| formula | space group | system | theory | remark | result |
|---|---|---|---|---|---|
| Dy2InSe | Cmcm | - | r²SCAN | 4f levels left out | calculated band gap Eg 0.0 eV |
| Ca2ZnAsN | P21/m | (11-2) surface | r²SCAN | - | surface energy σ 0.8 J/m² |